Calculated properties

Compound & Case & Method & Remark & Result \\
\hline
the reaction Ir(C2H4)2(acac)* → Ir(C2H4)(acac)* + C2H4* on Ir(111) precovered with 15.5 Zn per nm² & 1.61 nm² cell, acac: acetylacetonate & harmonic transition-state theory on optB88-vdW//rev-vdW-DF2 & the same calculation in rev-vdW-DF2 missed its lab check on clean surfaces' barriers; may be too fast, as any rise to the separated fragments isn't counted & log₁₀ of the forward rate constant k$_f$ (s⁻¹) at 200 °C 5.9; log₁₀ of the forward rate constant k$_f$ (s⁻¹) at 300 °C 7.4; log₁₀ of the forward rate constant k$_f$ (s⁻¹) at 400 °C 8.5; log₁₀ of the surface reaction probability per collision from the gas phase at 300 °C -2.0 \\
the reaction Al(iPr-amd)(C2H5)2* → Al(C2H5)2* + iPr-amd* on Al-terminated NiAl(100) & iPr-amd: N,N'-diisopropylacetamidinate & harmonic transition-state theory on optB88-vdW//rev-vdW-DF2 & the same calculation in rev-vdW-DF2 missed its lab check on barriers; a bond is so stretched that an adsorbate may be little more than its pieces & log₁₀ of the forward rate constant k$_f$ (s⁻¹) at 200 °C 8.6; log₁₀ of the forward rate constant k$_f$ (s⁻¹) at 300 °C 9.4; log₁₀ of the forward rate constant k$_f$ (s⁻¹) at 400 °C 10.0 \\
reaction Ti(N(CH3)2)2Cl2* → Ti(N(CH3)2)Cl2* + N(CH3)2* on Si-terminated C54-TiSi2(111) precovered with 7.3 CH3 per nm² & surface cell area 1.36 nm² & harmonic transition-state theory on RPBE//rev-vdW-DF2 & the surface itself rearranges; the layer rearranges into a lower form than its reference; an adsorbed state may be short-lived; the layer has a lower arrangement that the search missed; counts from the reactant's rearranged layer; the top may be too high, as its layer is in a higher form than the reactant's; may include a further rebuilding of the surface; a lower path, on which other bonds change too, may exist; may be too fast, as any rise to the separated fragments isn't counted; the reactant is unbound in this method, so this means little & log₁₀ of the forward rate constant k$_f$ (s⁻¹) at 200 °C -52.6; log₁₀ of the forward rate constant k$_f$ (s⁻¹) at 300 °C -41.8; log₁₀ of the forward rate constant k$_f$ (s⁻¹) at 400 °C -34.2 \\
the reaction Al(iPr-amd)(C2H5)2* → Al(iPr-amd)(C2H5)* + C2H5* on Al/Cu-terminated θ-CuAl2(101) & iPr-amd: N,N'-diisopropylacetamidinate & harmonic transition-state theory on rev-vdW-DF2 & this method missed its lab check on barriers & log₁₀ of the forward rate constant k$_f$ (s⁻¹) at 200 °C 8.7; log₁₀ of the forward rate constant k$_f$ (s⁻¹) at 300 °C 9.4; log₁₀ of the forward rate constant k$_f$ (s⁻¹) at 400 °C 9.9; log10 of the backward rate constant in site⁻¹ s⁻¹ at 300 °C and unit coverages 3.1; log₁₀ of the surface reaction probability per collision from the gas phase at 300 °C -2.4 \\
the reaction Mo(CH2CHCH2)Cp(CO)2* → Mo(cyclo[CCHCHCHCH])(CH2CHCH2)(CO)2* + H* on Mo(111) & - & harmonic transition-state theory on r2SCAN+rVV10//rev-vdW-DF2 & the same calculation in rev-vdW-DF2 missed its lab check on barriers & log₁₀ of the forward rate constant k$_f$ (s⁻¹) at 400 °C 9.4; log10 of the backward rate constant in site⁻¹ s⁻¹ at 300 °C and unit coverages 5.8 \\
reaction Ru(cyclo[C(CH2)CHCHCHCH])(MeCp)* → Ru(MeCp)* + cyclo[C(CH2)CHCHCHCH]* on Ru(0001) & - & harmonic transition-state theory on RPBE//rev-vdW-DF2 & an adsorbate's ring lies on the surface, and has nearly left its metal & log₁₀ of the forward rate constant k$_f$ (s⁻¹) at 200 °C 12.0; log₁₀ of the forward rate constant k$_f$ (s⁻¹) at 300 °C 12.2; log₁₀ of the forward rate constant k$_f$ (s⁻¹) at 400 °C 12.4 \\
SiH$_3$OC(CF$_3$)(CHC(CF$_3$)(O))(a) → SiH$_2$OC(CF$_3$)(CHC(CF$_3$)(O))(a) + H(a) on rhodium(100) & - & harmonic transition-state theory on RPBE//rev-vdW-DF2 & it probably has a faster way to split; the saddle is mainly another motion than the bond's breaking & log₁₀ of the forward rate constant k$_f$ (s⁻¹) at 200 °C 11.6; log₁₀ of the forward rate constant k$_f$ (s⁻¹) at 300 °C 11.9; log₁₀ of the forward rate constant k$_f$ (s⁻¹) at 400 °C 12.1; log10 of the backward rate constant in site⁻¹ s⁻¹ at 300 °C and unit coverages 2.2; log₁₀ of the surface reaction probability per collision from the gas phase at 300 °C -4.5 \\
the reaction HfH(NH)F* → Hf(NH)F* + H* on Hf/N-terminated HfN(100) & - & harmonic transition-state theory on rev-vdW-DF2 & this method missed its lab check on barriers & log₁₀ of the forward rate constant k$_f$ (s⁻¹) at 200 °C 4.0; log₁₀ of the forward rate constant k$_f$ (s⁻¹) at 300 °C 5.5; log₁₀ of the forward rate constant k$_f$ (s⁻¹) at 400 °C 6.6; log10 of the backward rate constant in site⁻¹ s⁻¹ at 300 °C and unit coverages 9.3 \\
SiH$_2$I$_2$(ads) → SiHI$_2$(ads) + H(ads) on MoSi$_2$(112) (tetragonal, Si termination, Br precoverage 6.5 nm⁻²) & surface cell area 1.24 nm² & harmonic transition-state theory on optB88-vdW//rev-vdW-DF2 & the same calculation in rev-vdW-DF2 missed its lab check on clean surfaces' barriers; the surface itself rearranges; the layer has a lower arrangement that the search missed; the layer rearranges into a higher form than its reference, and a lower one may exist & log₁₀ of the forward rate constant k$_f$ (s⁻¹) at 200 °C -3.6; log₁₀ of the forward rate constant k$_f$ (s⁻¹) at 300 °C -0.7; log₁₀ of the forward rate constant k$_f$ (s⁻¹) at 400 °C 1.3 \\
dissociation of adsorbed Al(C$_2$H$_5$)Cl into adsorbed Al(C$_2$H$_5$) and Cl on the Al/Ru-terminated RuAl(110) surface & - & harmonic transition-state theory on r2SCAN+rVV10//rev-vdW-DF2 & the same calculation in rev-vdW-DF2 missed its lab check on barriers; the slab's lower magnetic state isn't used & log₁₀ of the forward rate constant k$_f$ (s⁻¹) at 200 °C 11.4; log₁₀ of the forward rate constant k$_f$ (s⁻¹) at 300 °C 11.7; log₁₀ of the forward rate constant k$_f$ (s⁻¹) at 400 °C 11.9; log10 of the backward rate constant in site⁻¹ s⁻¹ at 300 °C and unit coverages 11.0 \\
dissociation of adsorbed SiF$_2$N(CH$_3$)$_2$ into adsorbed N(CH$_3$)$_2$ and SiF$_2$ on Ni/Si-terminated NiSi(010) (lattice parameters b < a < c) & - & harmonic transition-state theory on r2SCAN+rVV10//rev-vdW-DF2 & the same calculation in rev-vdW-DF2 missed its lab check on barriers & log₁₀ of the forward rate constant k$_f$ (s⁻¹) at 200 °C 6.6; log₁₀ of the forward rate constant k$_f$ (s⁻¹) at 300 °C 7.7; log₁₀ of the forward rate constant k$_f$ (s⁻¹) at 400 °C 8.5; log10 of the backward rate constant in site⁻¹ s⁻¹ at 300 °C and unit coverages 7.4 \\
breakdown of Pt(CH$_2$)(CH$_3$)(CO)$_2$ already adsorbed on platinum (111) into Pt(CH$_3$)(CO)$_2$* and CH$_2$* & - & harmonic transition-state theory on optB88-vdW//rev-vdW-DF2 & the same calculation in rev-vdW-DF2 missed its lab check on barriers; a bond is so stretched that an adsorbate may be little more than its pieces; a ligand is bound by another atom than usual; the barrier may be far too high, as the path may not begin at the reactant's lowest pose & log₁₀ of the forward rate constant k$_f$ (s⁻¹) at 200 °C 7.0; log₁₀ of the forward rate constant k$_f$ (s⁻¹) at 300 °C 8.2; log₁₀ of the forward rate constant k$_f$ (s⁻¹) at 400 °C 9.0 \\
elementary step ZrBr$_4$(ads) + AlI$_3$(ads) → AlBrI$_3$(ads) + ZrBr$_3$(ads) on Al-terminated D0_23 ZrAl$_3$(110) & - & harmonic transition-state theory on RPBE//rev-vdW-DF2 & further bonds break past the saddle & log10(k$_f$/s⁻¹) at 200 °C, per site at unit coverages -2.2; log10(k$_f$/s⁻¹) at 300 °C, per site at unit coverages 0.6; log10(k$_f$/s⁻¹) at 400 °C, per site at unit coverages 2.5; log10 of the backward rate constant in site⁻¹ s⁻¹ at 300 °C and unit coverages 10.6 \\